crystal & symmetry & theory & result & expt. \\
\hline
Pb2CaP2 & P63/mmc & r²SCAN+rVV10 & electron density of states mass 0.95 m_e; effective density of conduction states at 300 K 2.3e+19 per cm³; distance to the next conduction band 0.38 eV; hole mass 0.25 m_e; hole density of states mass 0.30 m_e; effective density of valence states at 300 K 4.1e+18 per cm³ & - \\
LiNa4Br5 & C2/m & r²SCAN+rVV10 & electron density of states mass 0.33 m_e; effective density of conduction states at 300 K 4.8e+18 per cm³; distance to the next conduction band 2.02 eV; hole mass 2.3 m_e; hole density of states mass 5.5 m_e; effective density of valence states at 300 K 3.3e+20 per cm³ & - \\
NiFr2Cl5 & P4/mmm & r²SCAN+U+rVV10 & electron density of states mass 8.5 m_e; effective density of conduction states at 300 K 6.2e+20 per cm³; distance to the next conduction band of its spin 1.55 eV; hole mass 3.2 m_e; hole density of states mass 7.2 m_e; effective density of valence states at 300 K 4.8e+20 per cm³ & - \\
FeUH6 & C2/m & DFT-r2SCAN & electron density of states mass 8.0 m_e; effective density of conduction states at 300 K 5.7e+20 per cm³; distance to the next conduction band of its spin 0.10 eV; distance to the conduction bottom of the other spin 0.83 eV; hole mass 6.3 m_e; hole density of states mass 8.5 m_e & - \\
C14H12BrClN2O4 & P21 & r²SCAN+rVV10 & electron density of states mass 12 m_e; effective density of conduction states at 300 K 1.1e+21 per cm³; distance to the next conduction band 0.00 eV; hole mass 7.4 m_e; hole density of states mass 11 m_e; effective density of valence states at 300 K 9.2e+20 per cm³ & - \\
VPbTlBr6 & P312 & r²SCAN+U+rVV10 & electron density of states mass 4.7 m_e; effective density of conduction states at 300 K 2.5e+20 per cm³; distance to the next conduction band of its spin 1.06 eV; distance to the conduction bottom of the other spin 1.34 eV; hole mass 3.5 m_e; hole density of states mass 4.9 m_e & - \\
LaHBrF & R-3m & r²SCAN+rVV10 & electron density of states mass 7.2 m_e; effective density of conduction states at 300 K 4.8e+20 per cm³; distance to the next conduction band 0.17 eV; hole mass 2.0 m_e; hole density of states mass 2.5 m_e; effective density of valence states at 300 K 9.8e+19 per cm³ & - \\
Sn6NbOF15 & Cc & DFT-r2SCAN & electron density of states mass 21 m_e; effective density of conduction states at 300 K 2.5e+21 per cm³; distance to the next conduction band 0.00 eV; hole mass 4.1 m_e; hole density of states mass 6.0 m_e; effective density of valence states at 300 K 3.7e+20 per cm³ & - \\
Cd3Ag2Cl8 & C2/m & r²SCAN+rVV10 & electron density of states mass 0.34 m_e; effective density of conduction states at 300 K 5.1e+18 per cm³; distance to the next conduction band 1.44 eV; hole mass 6.0 m_e; hole density of states mass 14 m_e; effective density of valence states at 300 K 1.3e+21 per cm³ & - \\
C10H17N7O2 & P-1 & r²SCAN+rVV10 & electron density of states mass 18 m_e; effective density of conduction states at 300 K 1.9e+21 per cm³; distance to the next conduction band 0.00 eV; hole mass 3.6 m_e; hole density of states mass 6.5 m_e; effective density of valence states at 300 K 4.1e+20 per cm³ & - \\
VCs2F6 & Cmcm & r²SCAN+U & electron density of states mass 17 m_e; effective density of conduction states at 300 K 1.7e+21 per cm³; distance to the next conduction band of its spin 0.00 eV; distance to the conduction bottom of the other spin 0.76 eV; hole density of states mass 19 m_e; effective density of valence states at 300 K 2.1e+21 per cm³ & - \\
TiO2 & Pnma & DFT-r2SCAN & electron density of states mass 4.5 m_e; effective density of conduction states at 300 K 2.4e+20 per cm³; distance to the next conduction band 0.00 eV; hole mass 3.3 m_e; hole density of states mass 6.2 m_e; effective density of valence states at 300 K 3.9e+20 per cm³ & TiO2 (anatase, I41/amd): hole mass 0.8 m_e \\
Sb2O13Se4 & Pc & DFT-r2SCAN & electron density of states mass 2.0 m_e; effective density of conduction states at 300 K 7e+19 per cm³; distance to the next conduction band 0.02 eV; hole mass 3.4 m_e; hole density of states mass 6.1 m_e; effective density of valence states at 300 K 3.8e+20 per cm³ & - \\
TiCuSrSe3 & Cmcm & DFT-r2SCAN & electron density of states mass 1.8 m_e; effective density of conduction states at 300 K 6.3e+19 per cm³; distance to the next conduction band of its spin 0.33 eV; distance to the conduction bottom of the other spin 0.52 eV; hole mass 2.8 m_e; hole density of states mass 5.6 m_e & - \\
BaTiF6 & R-3 & DFT-r2SCAN & electron density of states mass 39 m_e; effective density of conduction states at 300 K 6.1e+21 per cm³; distance to the next conduction band 0.00 eV; hole mass 9.8 m_e; hole density of states mass 29 m_e; effective density of valence states at 300 K 3.9e+21 per cm³ & - \\
Ba3P4O13 & P-1 & DFT-r2SCAN & electron density of states mass 0.51 m_e; effective density of conduction states at 300 K 9.3e+18 per cm³; distance to the next conduction band 0.73 eV; hole mass 17 m_e; hole density of states mass 13 m_e; effective density of valence states at 300 K 1.2e+21 per cm³ & - \\
Ba2Ca2Bi2S & I4/mmm & r²SCAN+rVV10 & electron density of states mass 0.32 m_e; effective density of conduction states at 300 K 4.6e+18 per cm³; distance to the next conduction band 0.67 eV; hole mass 0.41 m_e; hole density of states mass 1.4 m_e; effective density of valence states at 300 K 4.2e+19 per cm³ & - \\
C6H8Cl2N4O8 & P21/c & r²SCAN+rVV10 & electron density of states mass 13 m_e; effective density of conduction states at 300 K 1.2e+21 per cm³; distance to the next conduction band 0.00 eV; hole mass 9.6 m_e; hole density of states mass 14 m_e; effective density of valence states at 300 K 1.3e+21 per cm³ & - \\
BiLi4Rb2Sb & Pmm2 & r²SCAN+rVV10 & electron density of states mass 0.22 m_e; effective density of conduction states at 300 K 2.5e+18 per cm³; distance to the next conduction band 0.78 eV; hole mass 0.41 m_e; hole density of states mass 0.95 m_e; effective density of valence states at 300 K 2.3e+19 per cm³ & - \\
TaGaSr2O6 & I4/m & DFT-r2SCAN & electron density of states mass 3.2 m_e; effective density of conduction states at 300 K 1.5e+20 per cm³; distance to the next conduction band 0.00 eV; hole mass 1.9 m_e; hole density of states mass 6.5 m_e; effective density of valence states at 300 K 4.1e+20 per cm³ & - \\
ReRbCl4 & Cmcm & r²SCAN+rVV10 & electron density of states mass 6.6 m_e; effective density of conduction states at 300 K 4.2e+20 per cm³; distance to the next conduction band 0.00 eV; hole mass 4.2 m_e; hole density of states mass 3.9 m_e; effective density of valence states at 300 K 2e+20 per cm³ & - \\
MgSrH4 & Cmc21 & DFT-r2SCAN & electron density of states mass 1.6 m_e; effective density of conduction states at 300 K 5e+19 per cm³; distance to the next conduction band 0.50 eV; hole mass 0.91 m_e; hole density of states mass 0.88 m_e; effective density of valence states at 300 K 2.1e+19 per cm³ & - \\
GaLaRb2O4 & I-4 & DFT-r2SCAN & electron density of states mass 0.48 m_e; effective density of conduction states at 300 K 8.2e+18 per cm³; distance to the next conduction band 2.10 eV; hole mass 6.1 m_e; hole density of states mass 15 m_e; effective density of valence states at 300 K 1.4e+21 per cm³ & - \\
Rb2MoS3 & P-1 & r²SCAN+rVV10 & electron density of states mass 6.1 m_e; effective density of conduction states at 300 K 3.8e+20 per cm³; distance to the next conduction band of its spin 0.05 eV; hole mass 4.7 m_e; hole density of states mass 5.6 m_e; effective density of valence states at 300 K 3.3e+20 per cm³ & - \\